With HSE06+D3, we obtain for an atomically thin sheet of ZnSbI (No. 63) (2 layers) a VBM depth below vacuum of 5.2 eV.